Simulation summary

DFT (PBEsol) predicts that a (190)-oriented surface of Pt3BiSb2 in No. 63 has a surface energy per unit area of 0.84 J m⁻².

r2SCAN meta-GGA predicts that a (0001)-oriented surface of BiCoTeO6 in No. 163 (non-spin-polarized) has a surface energy per unit area of 0.82 J m⁻².

r2SCAN meta-GGA gives a (100)-oriented surface of Ge2S3 in No. 14 a surface energy per unit area of 0.04 J m⁻².

As measured, V (bcc, Im-3m) has a mean surface energy of 2.5 J/m². r2SCAN meta-GGA gives a (110)-oriented surface of bcc V a surface energy per unit area of 2.64 J m⁻².

r2SCAN meta-GGA gives the (2-11) surface of OsSi2P4 in P1 (remark: may be polar) a surface energy per unit area of 1.42 J m⁻².

r2SCAN meta-GGA gives the (-111) surface of Zn2Sc3In5Sn2O18 in P-1 a surface energy per unit area of 1.29 J m⁻².

r2SCAN meta-GGA gives a (110)-oriented surface of alpha-ThSi2-type LaSi2 in No. 141 a surface energy per unit area of 0.83 J m⁻².

DFT (PBEsol) predicts that a (321)-oriented surface of theta-CuAl2 has a surface energy per unit area of 1.36 J m⁻².